DFT results

With DFT (r2SCAN), we obtain for Si substituting for Ru at the Σ5 (210)[001] symmetric tilt grain boundary in CsCl-type RuAl (2.51 solute atoms per nm²) (remark: the solute changed the boundary's structure) a minimum Si-Ru internuclear distance of 2.35 Å, a minimum Si-Al internuclear distance of 2.69 Å and a GB expansion along the plane normal, referenced to the clean GB of -0.04 Å.

With DFT (r2SCAN), we obtain for Si at the symmetric (11-21)[1-100] tilt GB in Ru (hcp) (substituting for Ru, 1.19 solute atoms per nm²) a minimum Si-Ru internuclear distance of 2.43 Å, a q_Bader(Si solute) of 0.47 e and a GB expansion along the plane normal, referenced to the clean GB of -0.01 Å.